Q: What does r²SCAN give for NiTi₂S₄ (nickel titanium sulfide) in C2/m, monoclinic?
A: The density is 4.12 g/cm^3, the formation energy ΔEcp relative to the most competing phases is 8 meV atom⁻¹, the atomisation energy per atom is 5.03 eV per atom and the D(EF) is 0.32 per eV per atom.

Q: What does r²SCAN give for SnZrSiO₆ in P2/c, monoclinic?
A: The density is 5.22 g/cm^3, the formation energy ΔEcp relative to the most competing phases is 46 meV atom⁻¹ and the atomisation energy per atom is 6.27 eV per atom.